First-principles data

Compound & Space group & System & Method & Remark & Result \\
\hline
hydrolytic cleavage of the silicon–nitrogen bond of the SiBN model compound SiF$_{3}$-NHBH$_{2}$ by H$_{3}$O⁺ in aqueous acid & - & microsolvated by 3 extra waters, 1 mol/L etchant, associative route & r²SCAN-D4/SMD//B3LYP-D4 & this method missed its lab check; the change with temperature is unreliable; probably too high, as the hydronium must stay beside the bond; ωB97M-V's Si-N barriers are far below those from measured etch rates & log10 of the Eyring rate per bond in s⁻¹ (80 °C, 1 mol/L of etchant) -1.8; log10 of the Eyring rate per bond in s⁻¹ (160 °C, 1 mol/L of etchant) -0.8 \\
Mo-for-Si substitution at the Si-terminated CoSi$_{2}$(111)/N-terminated TaN(0001) (WC-type) CSL interface & - & area per solute 0.86 nm², supercell with 7:12 surface cells, rotation angle 10.9°, in-plane strains in TaN of -2.2% and -2.2% & RPBE & the same calculation in r2SCAN missed its lab check; an idealized interface, with no sites tried inside the TaN; a lower structure may exist; the clean interface may be only metastable; the conductor would break within itself first; the fracture surfaces are metastable & Rice-Wang change in the work of separation per solute atom (negative if embrittling) (solute on the CoSi2 fracture surface) 0.52 eV \\
Pt/Ag(111) (single adatom, 3% biaxial tensile strain) & - & - & transition-state theory on RPBE with r²SCAN+rVV10's prefactor & not checked against measurements; only a scale, as the barrier is under 3 kT & rate per path of hopping in the easiest direction (25 °C) 3e+11 s⁻¹; rate per path of hopping in the easiest direction (100 °C) 4.4e+11 s⁻¹; rate per path of hopping in the easiest direction (250 °C) 6.9e+11 s⁻¹; rate per path of hopping in the easiest direction (400 °C) 8.7e+11 s⁻¹ \\
gallium nitride & - & manganese–vacancy defect pair ($\mathrm{Mn_{Ga}}$–$\mathrm{v_{N}}$), charge +2, spin 3/2, about Cs symmetry, nucleus: Ga with 4 N at 1.94 to 1.98 Å, 3.27 Å from the atom with the most spin & PBEsol on HSE06 geometries & may be spin-contaminated & quadrupole coupling eQVzz/h of ⁶⁹Ga 7.46 MHz; net spin on the atom (in its Voronoi cell) 0.010 electrons \\
A-lanthanum oxide & - & chromium incorporated on the lanthanum sublattice ($\mathrm{Cr_{La}}$), charge -2, spin 5/2, about C1 symmetry, nucleus: O with 3 La at 2.35 to 2.36 Å and 1 Cr at 2.63 Å, 2.63 Å from the atom with the most spin & r²SCAN on HSE06 geometries & this charge is never the stable one; the ground state is unsure; in a test radical the isotropic part was over 25% off the all-electron value & isotropic ¹⁷O hyperfine coupling a -5.38 MHz; axial ¹⁷O hyperfine coupling b (A∥ = a + 2b) -0.34 MHz \\
HfS2 (P-3m1) with V on 11.1% of the Hf sites (1.7×10²¹ cm⁻³) & - & bulk layered crystal, periodic array of neutral dopants, at the undoped r2SCAN+rVV10 lattice, no spin-orbit coupling & LAK on r²SCAN+rVV10 geometries & not checked against measurements; the valence band edge is ill-defined & calculated mean energy of the lowest majority-spin impurity band in the gap (above the valence band edge) 0.11 eV; calculated bottom of the lowest majority-spin impurity band in the gap (above the valence band edge) -0.03 eV; calculated top of the lowest majority-spin impurity band in the gap (above the valence band edge) 0.25 eV; filling of the lowest majority-spin impurity band in the gap 50 %; share on V of the lowest majority-spin impurity band in the gap 69 %; share on V's neighbors of the lowest majority-spin impurity band in the gap 15 % \\
monolayer of In$_{2}$S$_{2}$Se adopting the α-In$_{2}$Se$_{3}$ structure, layer sequence Se–In–S–In–S from top to bottom & - & polar phase with the 4-coordinated metal on the bottom, coherent switching at fixed cell from the state with the 4-fold metal below and 6-fold above, s: path length over all atoms & r²SCAN+rVV10 & not checked against measurements & height of the middle anion above the metals' mean at s = 4.89 Å -0.39 Å \\
amorphous InGaZnO4 of low density (5.24 g/cm³) & - & O atom (neighbours Ga at 1.81 Å (which has 4 O), Ga at 1.86 Å (4 O), Zn at 2.00 Å (4 O)), defect-free, quenched sample 8, 1 eV broadening, energy scale calibrated to ZnO's measured peak & r²SCAN with half a core hole & such values missed their lab check; a learned potential made the glass & onset of the O K-edge absorption (where the cross-section reaches 0.25 Mb) 532.91 eV; centroid of the O K-edge absorption (over 528 to 548 eV) 539.19 eV; peak energy of the O K-edge absorption (1st of 2 peaks) 535.5 eV; peak energy of the O K-edge absorption (2nd of 2 peaks) 538.9 eV \\
bare Ta(110) & - & surface Ta atom (bonded to H and 10 Ta; level with the adsorbate-free surface's top heavy atom; one of 2 alike) beside reacted SiHMe3 (split into C3H9Si (on Ta) and H (on Ta)), coverage 0.81 per nm² & r²SCAN on r²SCAN+rVV10 geometries & other products may be lower & Bader charge of Ta (ground state) 0.10 e; Bader charge of Ta (with the core hole, counting its charge) -0.60 e; range of the initial-state Ta 4f7/2 shifts over the like atoms (highest less lowest) 0.10 eV \\
C$_{6}$H$_{6}$/Rh(100) & - & - & RPBE//rev-vdW-DF2 & the same calculation in rev-vdW-DF2 missed its lab check & adsorption energy (negative if bound) -1.21 eV; formation energy (against CH4(g) and H2(g)) 5.79 eV \\
low-cristobalite SiO$_{2}$ (101) facet terminated by single silanols at 4.9/nm² & - & C atom (in C9H21O3Ti; bonded to 3 H and C; one of 6 alike) of the adsorbed product of the step O-SiMe3* + Ti(OiPr)4 → O-Ti(OiPr)3* + SiMe3(OiPr) (earlier: SiMe3(NMe2) binds at O-H and loses NMe2 as HNMe2), 0.61 nm⁻² coverage & PBEsol ΔSCF on r²SCAN+rVV10 geometries & not checked against measurements; the product may have lower forms & core-level C 1s binding-energy shift (relative to C bonded to 3 H and C in gaseous Ti(OiPr)4) 0.05 eV \\
Aurivillius-phase strontium bismuth tantalate & Cmc2$_{1}$ & boron incorporated on the oxygen sublattice ($\mathrm{B_{O}}$), 8b site, CN = 1 (Ta), d$_{avg}$ = 1.89 Å & r²SCAN & - & Bader charge of the B atom (defect charge +5) 2.40 e; Bader charge of the B atom (defect charge -3) -1.21 e \\
monoclinic ZrO$_{2}$($\bar{1}$11) ALD starting surface with 4.5 bridging hydroxyls (OH) per nm² & - & reaction O-Zr(C5H5)(NMe2)2* + O3 → O-Zr(C5H5)(NMe2)(NMeCH2-OOOH)* (oxidant's insertion; following O-H* + ZrCp(NMe2)3 → O-Zr(C5H5)(NMe2)2* + HNMe2; the grafted Zr is bonded to two O of the surface), 1.33 nm² surface cell & transition-state theory on r²SCAN+rVV10 & not checked against measurements; a barrierless path may exist; a lower path may exist; a spin crossing wasn't calculated; one determinant describes ozone poorly; other bonds change too & log10 of the rate of crossing the barrier in s⁻¹ (from the gas at 1 Torr, per free site, 400 °C) 4.7 \\
SiH$_{3}$Br on the Mo/Si-terminated (110) surface of tetragonal MoSi$_{2}$ & - & - & rev-vdW-DF2 & - & zero-point energy change on adsorption -0.01 eV; net Bader charge on the adsorbate -0.51 e; work function change on adsorption (one adsorbate per 1.25 nm²) 0.26 eV; highest harmonic wavenumber of the adsorbate 2127 cm-1 \\
Ru(Me-amd)2(CO)2 adsorbed on Al/Ru-terminated RuAl(110) & - & Me-amd: N,N'-dimethylacetamidinate & r²SCAN+rVV10//rev-vdW-DF2 & the same calculation in rev-vdW-DF2 missed its lab check on binding energies; some starts fell apart, so it may be short-lived; the slab's lower magnetic state isn't used & harmonic free energy of adsorption at 10 Pa (200 °C) -2.81 eV; harmonic free energy of adsorption at 10 Pa (300 °C) -2.37 eV; harmonic free energy of adsorption at 10 Pa (400 °C) -1.93 eV \\
OH/Si(111)-(2×2) adatom/rest-atom reconstruction (bare) & - & undissociated, 0.65 molecules/nm² & r²SCAN+rVV10 & the gap nearly closes, so it's sensitive to the cell and method & shortest bond from adsorbate O to surface Si 1.66 Å; largest change in O-H bond length on adsorption -0.011 Å \\
non-crystalline Ga-Zn oxide of metal composition Ga:Zn = 1:1 & - & Zn atom (bonded to 5 O; 3.48 Å from the defect) at interstitial H (charge -1; as H on metal; nearest metals Zn at 1.6 Å, Ga at 1.8 Å, Zn at 2.4 Å, Ga at 3.0 Å and Zn at 3.1 Å) & r²SCAN & not checked against measurements; a learned potential made the glass; usually not the lowest form at this charge; without the cell's charged background, about 0.2 eV higher per unit of positive charge; with the core hole its sign may differ & initial-state Zn 1s binding-energy shift (relative to its element's mean in the defect-free film) -0.40 eV; initial-state Zn 1s binding-energy shift (relative to the same atom without the defect) -0.11 eV \\
bare Ru(0001) & - & ordered monolayer of the thiol C6HF5S (R-SH → RS* + ½ H2, R = pentafluorophenyl), 2.65 molecules per nm², 1 per cell & optB88-vdW on rev-vdW-DF2 geometries & this kind of calculation missed its lab check; such changes were mostly too negative; noisy by about 0.05 eV; a ring has leant over, and binds through its carbons & change in work function on coating 0.37 eV \\
a-InGaZnO (In:Ga:Zn = 5:1:3) & - & In atom (bonded to 5 O; to 6 O without the defect; 3.87 Å from the defect) at an O vacancy (charge +2; the missing O was bonded to 2 In and 2 Zn; nearest metals In at 2.1 Å, Zn at 2.4 Å, In at 2.5 Å, Zn at 2.7 Å and Zn at 2.9 Å) & HSE06 on r²SCAN geometries & such values missed their lab check, which had only other elements; a learned potential made the glass; includes a lasting rearrangement of the glass & quadrupole coupling C_Q of ¹¹⁵In 204 MHz \\
non-crystalline Ga-Zn oxide of metal composition Ga:Zn = 2:1 & - & O atom (neighbours Ga at 1.86 Å (which has 4 O), Ga at 1.90 Å (4 O), Ga at 1.92 Å (2 O); 2.77 Å from the defect) at an O vacancy holding one H (charge 0; as H on metal; the missing O was bonded to 2 Ga and 1 Zn; nearest metals Zn at 1.7 Å, Ga at 2.1 Å, Ga at 2.5 Å, Ga at 3.0 Å and Ga at 3.2 Å) & LAK on r²SCAN geometries & not checked against measurements; a learned potential made the glass; it may ionize in a larger cell; this form is never the stable one in HSE06 & isotropic ¹⁷O hyperfine coupling -63.7 MHz; principal ¹⁷O hyperfine value (smallest in size) -54.7 MHz; principal ¹⁷O hyperfine value (middle in size) -55.0 MHz; principal ¹⁷O hyperfine value (largest in size) -81.4 MHz \\
zinc sulfide & F$\bar{4}$3m & under [111] uniaxial tensile stress & r²SCAN & - & strain energy (at 1% tensile strain) 0.9 meV/atom; strain energy (at 2.5% tensile strain) 5.0 meV/atom; strain energy (at 5% tensile strain) 19.1 meV/atom; strain energy (at 7.5% tensile strain) 41.8 meV/atom; strain energy (at 10% tensile strain) 71.6 meV/atom; strain energy (at 12.5% tensile strain) 107.3 meV/atom \\
O substituted for the threefold N of a dangling bond backed by two Si and one Ga, near the interface of Si$_{3}$N$_{4}$ with the polar faces of Al$_{0.25}$Ga$_{0.75}$N & - & interface 1, a-Si$_{3}$N$_{4}$ on the metal face of Al$_{0.25}$Ga$_{0.75}$N(0001), 1.4 Å into the Si$_{3}$N$_{4}$ & HISS & one site in one model; a metastable level in HSE06; its depth differs with its charge; the same calculation in HSE06 missed its lab check & transition level above valence band of Al0.25Ga0.75N (-1/-2) 4.07 eV \\
aluminum nitride & - & chromium incorporated on the aluminum sublattice ($\mathrm{Cr_{Al}}$), charge state 0, 3 unpaired spins, isotropic average & HSE06 (partly with r²SCAN force constants) + T-matrix and Boltzmann transport & the same calculation in r2SCAN missed its lab check; leaves out scattering by the defect's spin or reorientation; from a small supercell, whose images affect the defect strongly; the force constants are rough & lattice thermal conductivity at 300 K (1e17 defects/cm³) 339 W/(m K); lattice thermal conductivity at 300 K (1e18 defects/cm³) 329 W/(m K); lattice thermal conductivity at 300 K (1e19 defects/cm³) 269 W/(m K); lattice thermal conductivity at 300 K (1e20 defects/cm³) 141 W/(m K); lattice thermal conductivity at 300 K (1e21 defects/cm³) 45.0 W/(m K) \\
gaseous Hf(GeH3)(NMe2)3 & - & name: tris(dimethylamido)(germyl)hafnium & binary-encounter-Bethe (BEB) theory on Hartree-Fock orbitals with an ωB97M-V threshold & not checked against measurements & peak total electron-impact ionization cross section 32.7 Å²; electron energy at the peak of the ionization cross section 71 eV \\
MoBr$_{4}$ on Al-precovered Mo(110) (14.3 Al/nm²) & - & surface cell area 1.12 nm² & RPBE//rev-vdW-DF2 & the same calculation in rev-vdW-DF2 missed its lab check on clean surfaces; it may split as it lands & adsorption energy (negative if bound) -2.04 eV \\
reaction Ir(CH2CHCHCH2)(Cp)* + H* → Ir(CH2CHCHCH2)* + CpH* on Ir(100) & - & - & RPBE//rev-vdW-DF2 & this method puts whole depositions too far uphill & reaction energy (each species adsorbed separately) -3.02 eV \\
aqueous oxidation of the Si-Si bond of SiF3-SiH2CH3 (a cluster model of carbon-doped silicon) by peracetic acid & - & explicit solvation by 3 extra waters, 1 molar etchant, oxidation in more than one elementary step & r²SCAN-D4/SMD//B3LYP-D4 & this method missed its lab check & Gibbs energy of the reactant complex relative to the separated reactants (25 °C) 23.7 kJ/mol; Gibbs energy of the first transition state relative to the separated reactants (Si-O forms and H transfer, 25 °C) 29.7 kJ/mol; Gibbs energy of the intermediate relative to the separated reactants (adduct, 25 °C) 20.0 kJ/mol; Gibbs energy of the second transition state relative to the separated reactants (Si-O forms, Si-Si breaks, O-O breaks and H transfer, 25 °C) 8.8 kJ/mol; Gibbs energy of the product complex relative to the separated reactants (25 °C) -522.6 kJ/mol \\
rhombohedral lanthanum aluminate & - & cobalt incorporated on the aluminum sublattice ($\mathrm{Co_{Al}}$), spin magnetic moments of 0 and 1 μB in charge states 0 and -1, respectively, metastable in charge state -1 & HSE06 + one-dimensional multiphonon theory & a lower electronic state was found; other routes probably dominate; such values missed their lab check badly, and real capture can be far faster & direct multiphonon capture cross-section at 300 K (hole capture at charge -1) 5.7e-23 cm²; direct multiphonon capture cross-section at 150 K (hole capture at charge -1) 1.5e-23 cm²; direct multiphonon capture cross-section at 450 K (hole capture at charge -1) 4.1e-22 cm²; direct multiphonon capture coefficient at 300 K (hole capture at charge -1) 4.1e-16 cm³/s; activation energy of the capture cross-section near 300 K (hole capture at charge -1) 0.10 eV \\
an O vacancy near the interface of HfSiO4 on Si(001) & - & 7.4 Å into the amorphous HfSiO4 from interface 2, the lower (001) face of Si against HfSiO4, at a site bonded to 1 Hf + 1 Si & r²SCAN & one site in one model; one charge is only metastable; the same calculation in HSE06 missed its lab check & transition level above valence band of Si (+1/0) -0.09 eV \\
ZrO$_{2}$ (polar orthorhombic, No. 29) doped with Y on 3.12% of cation sites and Cl on 1.56% of anion sites & - & zero pressure, single Zr$_{31}$YO$_{63}$Cl SQS realization, uniform (no nucleation or domain walls) switching through the tetragonal phase & HSE06 on r²SCAN+rVV10 geometries & not checked against measurements & switching barrier 47.2 meV per formula unit \\
a-InGaZnO (In:Ga:Zn = 3:2:1) & - & Zn atom (bonded to 4 O; 3.46 Å from the defect) at an O vacancy holding one H (charge +1; as H on metal; the missing O was bonded to 2 In and 1 Ga; nearest metals In at 1.9 Å, In at 2.1 Å, Ga at 2.7 Å, Ga at 3.1 Å and Ga at 3.4 Å) & LAK on r²SCAN geometries & such values missed their lab check; a learned potential made the glass & quadrupole coupling C_Q of ⁶⁷Zn 23.2 MHz \\
interstitial Ga in amorphous HfO$_{2}$ & - & defect charge +3, energetically preferred site of each cell, arithmetic mean over cells & r²SCAN & a learned potential made the glass & Bader charge of Ga 1.96 e; net spin moment 0.0 μB \\